Calculated properties

We ran DFT-PBEsol on a 2D sheet of Mo1 S2 Se1 Te1 W1 (uniaxial strain of +1.6% parallel to the shortest primitive vector) and found that its calculated lowest direct band-gap energy E_dir is 1.609 eV.